First-principles data

We ran r²SCAN on HfSe₂S in P2₁/m and found that its theoretical min. direct gap is 0.97 eV. When Gd5Mo2O12 in C2/m is calculated with r²SCAN (remark: the magnetic order is undecided), the net spin moment is 0.32 μ_B/atom. When In₂Ga in I4/mcm is calculated with r²SCAN+rVV10, the shear modulus is 5 GPa and the modulus of elasticity is 15 GPa. When Mg₂CdO₃ in P3̄m1 is calculated with r²SCAN0, of the electrons alone, at long wavelengths, the birefringence δ is 0.011 and the index of refraction is 1.852. We ran r²SCAN on the (101̄0) surface plane of ScCuSi in P6̄2m and found that its surface energy per unit area is 1.90 J m⁻². We ran r²SCAN on the (001) surface plane of chalcopyrite BeGeP₂ and found that its surface energy per unit area is 1.25 J m⁻². We ran AMSET without the carriers' screening of phonons (r²SCAN's bands fitted to HSE06's, with spin-orbit coupling) on ZnAlPSe in Pca2₁ (temperature: 900, bands: hse06, carriers: holes, doping: 19) and found that its AMSET thermopower at 900 K for 10¹⁹ cm⁻³ hole doping is 479 uV/K, its peak thermoelectric power factor (PF) for holes calculated with AMSET at 900 K is 14.5 μW/(cm K²), its p-type PF_max (AMSET, best axis, 900 K) is 16.4 μW/(cm K²), its p-type power factor anisotropy at 900 K (AMSET, best-axis peak over worst-axis value at the same doping) is 1.3 and its peak p-type ZT at 900 K with an assumed lattice thermal conductivity is 0.72. We ran r²SCAN+rVV10 on AuScS2 in P63/mmc (remark: with spin-orbit coupling) and found that its energy relative to competing phases is 51 meV per atom. When Ru₃Sn₇ in Im3̄m is calculated with r²SCAN, the intermediate-to-maximum principal plasma frequency ratio is 1, the solar absorptance αs (flat surface) is 49 %, the daylight transmittance at a film thickness of 200 nm is 0.00 %, the localized surface plasmon resonance quality factor −ε1/ε2 at 555 nm is 0.00, the R at 555 nm is 46 % and the ΔR between polarizations at 555 nm is 0 points. When LaNiGe2 in Cmcm is calculated with r²SCAN, the density ρ is 7.36 g/cm^3, the energy relative to competing phases is -47 meV per atom, the atomisation energy per atom is 4.89 eV/atom and the N(EF) is 0.45 per eV per atom. When Li₂PbO₃ in C2/c is calculated with HSE, the cell volume per atom is 10.6 Å³ per atom. We ran r²SCAN+rVV10 on Ra2Mn2Bi2O in P63/mmc and found that its highest magnetic moment on any atom is 3.71 Bohr magnetons, its spontaneous magnetization is 0.00 T and its lowest energy among non-FM spin configurations, referenced to FM is -78 meV per magnetic atom. We ran a fit to the RPA's screening (on r²SCAN's bands) on Ag2MgGeTe4 in I-42m and found that its range-separation parameter is 1.13 Å⁻¹. When Ag₂CrO₂ in P3̄m1 is calculated with r²SCAN+U, the shear modulus is 42 GPa and the modulus of elasticity is 114 GPa. When LuTaO₄ in P2/c is calculated with r²SCAN, the highest principal lattice thermal conductivity (LTC) at 300 K from an r2SCAN phonon BTE calculation is 6.03 W/mK. When the (101) surface plane of In₅S₅Cl in P2₁/m is calculated with r²SCAN, the valence band maximum below the vacuum level is 5.65 eV.